Simulation summary

Q: What does DFT-HSE06 give for Sn₂SeBr₂ [R3̄m, no. 166]?
A: The computed band gap is 1.21 eV.